First-principles data

compound & space group & theory & net moment [μB per atom] \\
\hline
SnZnNi & F-43m & DFT-r2SCAN & 0.00 \\